First-principles data

Within r2SCAN meta-GGA, the C–Ge complex (CO–GeGa) in β-gallia (ground-state configuration in each charge state) (remark: the supercell may bias an open shell's anisotropy; not checked against measurements) is found to have a slope of the formation energy with tensile biaxial strain in the (001) plane (charge 0) of -114 meV/% and a slope of the formation energy with tensile strain under uniaxial stress along [100] (charge 0) of -20 meV/%.